Relaxed structures from a DFT study of the step O-H* + HfCl4 → O-HfCl3* + HCl on hydroxylated α-Al2O3(1-102), with 4.1 terminal OH and 4.1 bridging OH per nm²

They can include metastable forms, forms that only their symmetry keeps from distorting, and reference structures, such as a clean host or a free molecule. Many lattices were held, and may come from another functional. Learned potentials proposed many of the starting structures, and made any amorphous part.

A slab (60 Al, 3 Cl, 19 H, 1 Hf and 100 O atoms), relaxed in r2SCAN+rVV10 with the first 65 atoms held:
183
Lattice="10.7983 0 0 0.6738 11.2722 0 0 0 25" pbc="T T F"
H 9.309 0.597 4.75
H 5.128 2.852 4.752
H 0.938 5.106 4.75
H 7.551 7.364 4.751
H 3.372 9.616 4.752
O 9.184 0.006 5.493
O 5 2.26 5.494
O 0.815 4.515 5.493
O 7.428 6.771 5.494
O 3.245 9.024 5.494
H 6.199 1.309 6.113
H 2.016 3.564 6.112
H 8.631 5.818 6.113
H 4.444 8.073 6.112
H 11.059 10.328 6.113
O 6.59 0.655 6.777
O 2.406 2.909 6.776
O 9.019 5.164 6.777
O 4.834 7.418 6.777
O 0.65 9.673 6.776
O 1.939 0.255 6.866
O 8.552 2.51 6.866
O 4.368 4.764 6.866
O 10.981 7.018 6.866
O 6.796 9.273 6.866
Al 8.48 0.653 7.004
Al 4.296 2.907 7.005
Al 10.91 5.162 7.005
Al 6.725 7.416 7.005
Al 2.541 9.671 7.005
Al 1.013 1.689 7.325
Al 7.627 3.944 7.325
Al 3.443 6.198 7.325
Al 10.056 8.452 7.325
Al 5.872 10.707 7.326
O 4.387 1.123 7.817
O 0.202 3.378 7.817
O 6.816 5.633 7.817
O 2.631 7.887 7.817
O 9.245 10.141 7.817
O 10.252 0.896 7.863
O 6.068 3.15 7.864
O 1.883 5.405 7.864
O 8.497 7.659 7.864
O 4.312 9.914 7.864
Al 2.867 0.288 8.557
Al 6.195 1.466 8.627
Al 9.481 2.543 8.557
Al 2.01 3.721 8.627
Al 5.297 4.797 8.557
Al 8.624 5.976 8.628
Al 1.112 7.052 8.557
Al 4.439 8.23 8.627
Al 7.726 9.306 8.557
Al 11.053 10.484 8.627
O 7.992 1.322 8.97
O 1.82 1.793 8.985
O 3.807 3.576 8.97
O 8.433 4.047 8.985
O 10.421 5.831 8.97
O 4.249 6.301 8.985
O 6.236 8.085 8.97
O 10.862 8.556 8.985
O 2.051 10.34 8.97
O 6.678 10.811 8.986
O 5.492 1.721 10.306
O 10.095 2.149 10.288
O 1.305 3.974 10.306
O 5.91 4.408 10.284
O 7.921 6.231 10.306
O 1.727 6.665 10.286
O 3.737 8.484 10.308
O 8.343 8.92 10.286
O 10.349 10.739 10.31
O 4.155 11.17 10.288
Al 8.586 0.928 10.65
Al 4.401 3.178 10.65
Al 6.832 7.689 10.65
Al 1.11 2.057 10.68
Al 7.718 4.314 10.678
Al 11.02 5.436 10.652
Al 3.536 6.57 10.678
Al 10.153 8.821 10.678
Al 2.652 9.946 10.655
Al 5.962 11.079 10.68
O 7.098 0.097 11.377
O 1.233 0.345 11.36
O 2.911 2.345 11.373
O 7.846 2.601 11.36
O 9.526 4.601 11.376
O 3.66 4.857 11.351
O 5.342 6.86 11.381
O 10.275 7.113 11.359
O 1.156 9.112 11.382
O 6.091 9.365 11.36
Al 3.039 0.637 12.074
Al 6.349 1.773 12.084
Al 9.655 2.889 12.056
Al 2.167 4.027 12.08
Al 5.462 5.142 12.055
Al 8.784 6.276 12.079
Al 1.288 7.396 12.064
Al 4.598 8.532 12.089
Al 7.897 9.658 12.051
Al 11.211 10.792 12.078
O 9.445 0.973 12.438
O 5.26 3.229 12.426
O 7.273 5.05 12.445
O 1.081 5.483 12.423
O 7.698 7.74 12.421
O 3.513 9.988 12.438
O 4.851 0.544 12.452
O 0.662 2.784 12.451
O 3.098 7.305 12.455
O 9.707 9.563 12.462
O 2.766 3.633 13.745
O 4.742 5.415 13.744
O 7.193 9.938 13.744
O 2.36 0.895 13.766
O 6.943 1.388 13.77
O 8.933 3.153 13.754
O 9.374 5.885 13.756
O 0.6 7.647 13.76
O 5.209 8.148 13.776
O 1.01 10.415 13.756
Al 8.733 1.25 14.108
Al 4.539 3.483 14.103
Al 0.382 5.76 14.111
Al 7.018 7.991 14.1
Al 2.832 10.266 14.133
Al 5.452 0.166 14.187
Al 1.311 2.391 14.174
Al 7.886 4.666 14.173
Al 3.675 6.898 14.189
Al 10.338 9.109 14.16
O 0.504 4.067 14.845
O 4.686 1.807 14.891
O 6.353 3.838 14.901
O 2.187 6.067 14.94
O 7.118 6.31 14.863
O 8.8 8.34 14.894
O 2.947 8.56 14.898
O 4.641 10.569 14.937
O 10.534 1.58 14.952
O 9.556 10.867 14.952
Al 9.769 3.293 15.399
Al 5.556 5.508 15.397
Al 7.988 10.032 15.396
Al 1.392 7.736 15.544
Al 3.147 1 15.559
Al 4.76 8.795 15.614
Al 11.352 11.043 15.569
Al 6.413 2.074 15.716
Al 2.239 4.281 15.746
Al 8.884 6.545 15.721
O 2.162 2.45 15.821
O 11.216 9.202 15.793
O 6.408 0.206 15.875
O 8.801 4.694 15.857
O 10.748 6.518 15.93
O 4.647 6.946 15.864
O 6.621 8.807 15.938
O 2.394 11.016 15.889
O 8.321 2.092 15.96
O 4.142 4.304 15.972
H 4.569 3.66 16.629
H 11.13 5.853 16.606
H 7.012 8.152 16.613
H 8.525 1.474 16.672
O 5.835 2.783 17.246
O 1.367 4.79 17.22
O 8.182 7.225 17.22
O 4.177 9.177 17.337
O 11.343 11.254 17.453
H 4.111 8.287 17.714
Hf 2.44 10.283 17.812
Cl 3.529 0.785 17.906
H 5.579 2.194 17.959
H 1.795 5.009 18.048
H 8.099 6.678 18.002
Cl 1.739 7.863 17.993
H 10.633 10.993 18.048
Cl 2.111 10.586 20.129

A slab (60 Al, 3 Cl, 19 H, 1 Hf and 100 O atoms), relaxed in rev-vdW-DF2 with the first 65 atoms held:
183
Lattice="10.7983 0 0 0.6738 11.2722 0 0 0 25" pbc="T T F"
H 9.309 0.597 4.75
H 5.128 2.852 4.752
H 0.938 5.106 4.75
H 7.551 7.364 4.751
H 3.372 9.616 4.752
O 9.184 0.006 5.493
O 5 2.26 5.494
O 0.815 4.515 5.493
O 7.428 6.771 5.494
O 3.245 9.024 5.494
H 6.199 1.309 6.113
H 2.016 3.564 6.112
H 8.631 5.818 6.113
H 4.444 8.073 6.112
H 11.059 10.328 6.113
O 6.59 0.655 6.777
O 2.406 2.909 6.776
O 9.019 5.164 6.777
O 4.834 7.418 6.777
O 0.65 9.673 6.776
O 1.939 0.255 6.866
O 8.552 2.51 6.866
O 4.368 4.764 6.866
O 10.981 7.018 6.866
O 6.796 9.273 6.866
Al 8.48 0.653 7.004
Al 4.296 2.907 7.005
Al 10.91 5.162 7.005
Al 6.725 7.416 7.005
Al 2.541 9.671 7.005
Al 1.013 1.689 7.325
Al 7.627 3.944 7.325
Al 3.443 6.198 7.325
Al 10.056 8.452 7.325
Al 5.872 10.707 7.326
O 4.387 1.123 7.817
O 0.202 3.378 7.817
O 6.816 5.633 7.817
O 2.631 7.887 7.817
O 9.245 10.141 7.817
O 10.252 0.896 7.863
O 6.068 3.15 7.864
O 1.883 5.405 7.864
O 8.497 7.659 7.864
O 4.312 9.914 7.864
Al 2.867 0.288 8.557
Al 6.195 1.466 8.627
Al 9.481 2.543 8.557
Al 2.01 3.721 8.627
Al 5.297 4.797 8.557
Al 8.624 5.976 8.628
Al 1.112 7.052 8.557
Al 4.439 8.23 8.627
Al 7.726 9.306 8.557
Al 11.053 10.484 8.627
O 7.992 1.322 8.97
O 1.82 1.793 8.985
O 3.807 3.576 8.97
O 8.433 4.047 8.985
O 10.421 5.831 8.97
O 4.249 6.301 8.985
O 6.236 8.085 8.97
O 10.862 8.556 8.985
O 2.051 10.34 8.97
O 6.678 10.811 8.986
O 5.491 1.716 10.326
O 10.091 2.146 10.308
O 1.305 3.969 10.326
O 5.906 4.404 10.305
O 7.92 6.226 10.325
O 1.723 6.661 10.306
O 3.736 8.479 10.329
O 8.338 8.916 10.307
O 10.349 10.733 10.33
O 4.15 11.165 10.309
Al 8.585 0.925 10.667
Al 1.108 2.054 10.698
Al 4.399 3.176 10.667
Al 7.717 4.311 10.696
Al 11.019 5.434 10.67
Al 3.535 6.567 10.696
Al 6.83 7.687 10.667
Al 10.151 8.818 10.695
Al 2.65 9.943 10.672
Al 5.959 11.076 10.697
O 7.096 0.093 11.411
O 1.231 0.342 11.397
O 2.91 2.341 11.407
O 7.845 2.599 11.397
O 9.524 4.597 11.409
O 3.659 4.855 11.388
O 5.341 6.857 11.417
O 10.273 7.11 11.395
O 1.155 9.109 11.417
O 6.089 9.363 11.397
Al 3.035 0.635 12.131
Al 6.35 1.768 12.138
Al 9.653 2.888 12.112
Al 2.166 4.021 12.135
Al 5.459 5.14 12.112
Al 8.784 6.271 12.134
Al 1.285 7.394 12.12
Al 4.598 8.528 12.146
Al 7.893 9.656 12.108
Al 11.212 10.786 12.134
O 4.85 0.543 12.506
O 9.445 0.971 12.488
O 0.662 2.783 12.504
O 5.26 3.227 12.478
O 7.272 5.048 12.497
O 1.081 5.481 12.476
O 3.097 7.303 12.508
O 7.696 7.739 12.473
O 9.706 9.562 12.515
O 3.512 9.986 12.492
O 2.355 0.887 13.841
O 6.939 1.376 13.838
O 8.93 3.145 13.83
O 2.764 3.62 13.811
O 4.74 5.408 13.82
O 9.37 5.871 13.822
O 0.598 7.642 13.832
O 5.202 8.138 13.848
O 7.188 9.931 13.82
O 1.006 10.405 13.829
Al 8.731 1.239 14.17
Al 1.309 2.388 14.246
Al 4.539 3.473 14.17
Al 7.882 4.661 14.242
Al 0.38 5.752 14.18
Al 7.014 7.982 14.167
Al 10.332 9.105 14.229
Al 2.83 10.258 14.204
Al 5.447 0.164 14.256
Al 3.671 6.895 14.258
O 0.502 4.061 14.933
O 10.531 1.569 15.033
O 4.683 1.802 14.981
O 6.349 3.824 14.986
O 2.184 6.057 15.031
O 7.114 6.304 14.952
O 8.795 8.326 14.98
O 2.942 8.556 14.987
O 4.637 10.563 15.028
O 9.549 10.86 15.03
Al 9.763 3.285 15.503
Al 5.548 5.501 15.501
Al 7.98 10.025 15.498
Al 1.385 7.732 15.648
Al 3.145 0.992 15.666
Al 4.755 8.793 15.729
Al 11.345 11.039 15.675
Al 6.409 2.073 15.834
Al 8.877 6.544 15.836
O 2.151 2.445 15.922
Al 2.234 4.279 15.863
O 11.198 9.198 15.893
O 6.398 0.206 15.983
O 8.788 4.691 15.96
O 10.744 6.513 16.037
O 4.635 6.944 15.97
O 6.616 8.803 16.048
O 2.391 11.01 16.005
O 8.322 2.087 16.079
O 4.138 4.301 16.086
H 11.135 5.832 16.72
H 7.019 8.139 16.732
H 8.539 1.45 16.784
H 4.583 3.649 16.751
O 1.332 4.785 17.34
O 8.16 7.233 17.343
O 5.818 2.804 17.367
O 4.166 9.172 17.468
O 11.319 11.26 17.576
H 4.093 8.27 17.843
Hf 2.43 10.294 17.949
Cl 3.534 0.788 18.032
H 5.558 2.215 18.093
H 8.065 6.679 18.132
Cl 1.711 7.877 18.134
H 1.759 5.023 18.175
H 10.601 10.986 18.171
Cl 2.101 10.617 20.27

A slab (60 Al, 3 Cl, 19 H, 1 Hf and 100 O atoms), relaxed in PBEsol with the first 65 atoms held:
183
Lattice="10.7983 0 0 0.6738 11.2722 0 0 0 25" pbc="T T F"
H 9.309 0.597 4.75
H 5.128 2.852 4.752
H 0.938 5.106 4.75
H 7.551 7.364 4.751
H 3.372 9.616 4.752
O 9.184 0.006 5.493
O 5 2.26 5.494
O 0.815 4.515 5.493
O 7.428 6.771 5.494
O 3.245 9.024 5.494
H 6.199 1.309 6.113
H 2.016 3.564 6.112
H 8.631 5.818 6.113
H 4.444 8.073 6.112
H 11.059 10.328 6.113
O 6.59 0.655 6.777
O 2.406 2.909 6.776
O 9.019 5.164 6.777
O 4.834 7.418 6.777
O 0.65 9.673 6.776
O 1.939 0.255 6.866
O 8.552 2.51 6.866
O 4.368 4.764 6.866
O 10.981 7.018 6.866
O 6.796 9.273 6.866
Al 8.48 0.653 7.004
Al 4.296 2.907 7.005
Al 10.91 5.162 7.005
Al 6.725 7.416 7.005
Al 2.541 9.671 7.005
Al 1.013 1.689 7.325
Al 7.627 3.944 7.325
Al 3.443 6.198 7.325
Al 10.056 8.452 7.325
Al 5.872 10.707 7.326
O 4.387 1.123 7.817
O 0.202 3.378 7.817
O 6.816 5.633 7.817
O 2.631 7.887 7.817
O 9.245 10.141 7.817
O 10.252 0.896 7.863
O 6.068 3.15 7.864
O 1.883 5.405 7.864
O 8.497 7.659 7.864
O 4.312 9.914 7.864
Al 2.867 0.288 8.557
Al 6.195 1.466 8.627
Al 9.481 2.543 8.557
Al 2.01 3.721 8.627
Al 5.297 4.797 8.557
Al 8.624 5.976 8.628
Al 1.112 7.052 8.557
Al 4.439 8.23 8.627
Al 7.726 9.306 8.557
Al 11.053 10.484 8.627
O 7.992 1.322 8.97
O 1.82 1.793 8.985
O 3.807 3.576 8.97
O 8.433 4.047 8.985
O 10.421 5.831 8.97
O 4.249 6.301 8.985
O 6.236 8.085 8.97
O 10.862 8.556 8.985
O 2.051 10.34 8.97
O 6.678 10.811 8.986
O 5.491 1.717 10.319
O 10.091 2.146 10.301
O 1.304 3.969 10.319
O 5.906 4.405 10.297
O 7.921 6.227 10.318
O 1.723 6.662 10.298
O 3.736 8.48 10.32
O 8.339 8.917 10.299
O 10.349 10.735 10.323
O 4.149 11.167 10.301
Al 8.584 0.926 10.66
Al 1.108 2.055 10.691
Al 4.398 3.177 10.661
Al 7.717 4.312 10.689
Al 11.019 5.435 10.663
Al 3.534 6.568 10.689
Al 6.831 7.688 10.661
Al 10.152 8.819 10.689
Al 2.65 9.945 10.665
Al 5.959 11.077 10.69
O 7.095 0.095 11.397
O 1.232 0.342 11.382
O 2.907 2.343 11.395
O 7.846 2.598 11.381
O 9.523 4.599 11.397
O 3.659 4.854 11.372
O 5.34 6.858 11.4
O 10.275 7.11 11.381
O 1.153 9.111 11.403
O 6.09 9.363 11.38
Al 3.034 0.634 12.107
Al 6.348 1.769 12.113
Al 9.653 2.887 12.088
Al 2.164 4.022 12.112
Al 5.46 5.141 12.085
Al 8.783 6.273 12.111
Al 1.287 7.394 12.096
Al 4.597 8.529 12.119
Al 7.894 9.655 12.082
Al 11.211 10.787 12.11
O 4.85 0.541 12.48
O 9.444 0.972 12.467
O 0.662 2.781 12.482
O 5.257 3.228 12.454
O 7.274 5.048 12.472
O 1.079 5.482 12.453
O 3.099 7.305 12.482
O 7.695 7.739 12.45
O 9.707 9.564 12.492
O 3.511 9.987 12.468
O 2.354 0.887 13.812
O 6.937 1.381 13.811
O 8.929 3.146 13.797
O 2.759 3.628 13.79
O 4.739 5.411 13.781
O 9.37 5.878 13.8
O 0.601 7.644 13.8
O 5.203 8.142 13.817
O 7.188 9.932 13.783
O 1.003 10.409 13.802
Al 8.73 1.241 14.145
Al 4.537 3.478 14.143
Al 7.015 7.983 14.143
Al 5.445 0.159 14.223
Al 1.305 2.386 14.22
Al 7.881 4.662 14.211
Al 0.384 5.754 14.155
Al 3.676 6.901 14.226
Al 10.337 9.108 14.2
Al 2.831 10.256 14.176
O 4.68 1.797 14.93
O 6.352 3.826 14.944
O 0.504 4.056 14.894
O 7.115 6.299 14.909
O 8.803 8.33 14.937
O 2.944 8.554 14.949
O 10.524 1.572 15.006
O 2.191 6.059 14.982
O 4.637 10.562 14.991
O 9.55 10.862 15.007
Al 5.544 5.501 15.448
Al 9.761 3.288 15.455
Al 7.976 10.023 15.451
Al 3.143 0.992 15.617
Al 1.386 7.727 15.597
Al 11.347 11.038 15.634
Al 4.772 8.79 15.681
Al 6.407 2.068 15.759
Al 2.257 4.278 15.79
Al 8.899 6.539 15.765
O 6.397 0.205 15.935
O 2.155 2.446 15.886
O 8.789 4.69 15.919
O 4.637 6.942 15.926
O 11.208 9.196 15.858
O 8.311 2.092 16.032
O 4.154 4.291 16.03
O 10.759 6.5 15.991
O 6.632 8.791 16
O 2.392 11.013 15.955
H 8.527 1.429 16.713
H 4.646 3.614 16.687
H 0.407 5.79 16.664
H 7.089 8.101 16.674
O 5.759 2.795 17.28
O 1.336 4.817 17.255
O 8.151 7.252 17.254
O 4.162 9.154 17.409
O 11.34 11.247 17.526
H 4.041 8.236 17.735
Hf 2.432 10.269 17.874
Cl 3.531 0.754 17.974
H 5.423 2.179 17.953
H 7.988 6.69 18.025
H 1.777 5.15 18.051
Cl 1.726 7.863 18.077
H 10.629 10.978 18.132
Cl 2.1 10.59 20.182
